{"compound": "HfN", "space_group": "Fm-3m", "system": "randomly placed F atoms on N sites, 12.0 per 100 lattice sites, or 24% of the N sites, atoms at rest, averaged over directions", "method": "r2SCAN + Kubo-Greenwood on PBEsol geometries", "remark": "the lattice partly rebuilt itself on relaxing; a cell changed shape, which a film might not allow", "residual resistivity [μΩ cm]": 165, "residual resistivity per defect concentration [μΩ cm per % of sites]": 14}
{"compound": "Co2Si", "space_group": "Pnma", "system": "O atoms dispersed at random in the lattice interstices, 3.1 per 100 lattice sites, begun with parallel moments, atoms at rest, averaged over directions, two spin channels in parallel", "method": "r2SCAN + Kubo-Greenwood on PBEsol geometries", "remark": "not checked against measurements; may be somewhat high, as the method gives the perfect crystal a resistivity too; spin mixing could raise it; unreliable and perhaps mostly an artifact, as the method gives even the perfect crystal a sizable resistivity; the host has few or slow carriers, so it may be off severalfold; any ferromagnetism of this host is weak, and may not be real; this functional tends to overestimate metals' moments", "residual resistivity [μΩ cm]": 128, "residual resistivity per defect concentration [μΩ cm per % of sites]": 41}
{"compound": "CuAl2", "space_group": "I4/mcm", "system": "randomly placed Cl atoms on Al sites, 6.2 per 100 lattice sites, or 9% of the Al sites, atoms at rest, averaged over directions", "method": "LDA + Kubo-Greenwood on PBEsol geometries", "remark": "the lattice partly rebuilt itself on relaxing", "residual resistivity [μΩ cm]": 60.7, "residual resistivity per defect concentration [μΩ cm per % of sites]": 9.8}
{"compound": "amorphous-phase Ti48Al12N40", "system": "melt-quenched, atoms at rest", "method": "PBEsol + Kubo-Greenwood", "remark": "the same calculation in r2SCAN missed its lab check on glasses; a learned potential made the glass", "residual resistivity [μΩ cm]": 230}
{"compound": "NiSi", "space_group": "Pnma", "system": "Sn randomly substituted for Si, 3.1 per 100 lattice sites, or 6% of the Si sites, atoms at rest, averaged over directions", "method": "PBEsol + Kubo-Greenwood", "remark": "the extrapolation to zero broadening is over 20% unsure", "residual resistivity [μΩ cm]": 7.3, "residual resistivity per defect concentration [μΩ cm per % of sites]": 2.3}
{"compound": "Ir", "space_group": "Fm-3m", "system": "Pt randomly substituted for Ir, 25.0 per 100 lattice sites, atoms at rest, averaged over directions", "method": "PBEsol + Kubo-Greenwood", "remark": "spin-orbit coupling, which is left out, would probably raise it", "residual resistivity [μΩ cm]": 12.9, "residual resistivity per defect concentration [μΩ cm per % of sites]": 0.52}
{"compound": "Al3Sc", "space_group": "Pm-3m", "system": "B atoms dispersed at random in the lattice interstices, 12.0 per 100 lattice sites, atoms at rest, averaged over directions", "method": "LDA + Kubo-Greenwood on PBEsol geometries", "remark": "not checked against measurements", "residual resistivity [μΩ cm]": 81.8, "residual resistivity per defect concentration [μΩ cm per % of sites]": 6.8}
{"compound": "amorphous-phase Ta36Si54C10", "system": "melt-quenched, atoms at rest", "method": "PBEsol + Kubo-Greenwood", "remark": "the same calculation in r2SCAN missed its lab check on glasses; glasses richer in Si come out far too low; some light atoms bonded to each other; a learned potential made the glass", "residual resistivity [μΩ cm]": 170}
{"compound": "Al2Sc", "space_group": "Fd-3m", "system": "antisite disorder, long-range order parameter 0.01, where 1 is ordered and 0 random, atoms at rest, averaged over directions", "method": "r2SCAN + Kubo-Greenwood on PBEsol geometries", "remark": "not checked against measurements; the lattice partly rebuilt itself on relaxing; a cell changed shape, which a film might not allow", "residual resistivity [μΩ cm]": 137}
{"compound": "VSi2", "space_group": "P6222", "system": "O atoms dispersed at random in the lattice interstices, 12.2 per 100 lattice sites, begun with parallel moments, atoms at rest, averaged over directions, two spin channels in parallel", "method": "LDA + Kubo-Greenwood on PBEsol geometries", "remark": "not checked against measurements; spin mixing could raise it; the true value may be far higher, owing to localization; the host has few or slow carriers, so it may be off severalfold; the interstitials may not be on their most stable site; another site could change it twofold or more", "residual resistivity [μΩ cm]": 306, "residual resistivity per defect concentration [μΩ cm per % of sites]": 25}
{"compound": "V3Si", "space_group": "Pm-3n", "system": "V randomly substituted for Si, 6.2 per 100 lattice sites, or 25% of the Si sites, atoms at rest, averaged over directions", "method": "r2SCAN + Kubo-Greenwood on PBEsol geometries", "remark": "may be somewhat high, as the method gives the perfect crystal a resistivity too", "residual resistivity [μΩ cm]": 74.0, "residual resistivity per defect concentration [μΩ cm per % of sites]": 12}
{"compound": "amorphous-phase Ta54N36O10", "system": "melt-quenched, atoms at rest", "method": "PBEsol + Kubo-Greenwood", "remark": "the same calculation in r2SCAN missed its lab check on glasses; the true value may be far higher, owing to localization; a learned potential made the glass", "residual resistivity [μΩ cm]": 285}